Calculated properties

Formula	Space group	Theory	DOS near E_F (about ±0.2 eV) [states/eV per atom]	Mean carrier speed at the Fermi energy [10⁵ m/s]
LiPd2Sb	Fm-3m	PBE	0.419	7.773